When Y2SnS4 in C2/m is calculated with GGA-PBEsol, the V/N is 25.7 Å³/atom.
We ran GGA-PBEsol on Ta₃NbMo₂C₆ in P3m1 and found that its V/N is 10.7 Å³/atom.
We ran r²SCAN+SOC on Cs2GeP2 in Ibam and found that its V/N is 34.7 Å³/atom.
We ran rVV10 on TiNbSe₄ in P2/m and found that its V/N is 22.6 Å³/atom.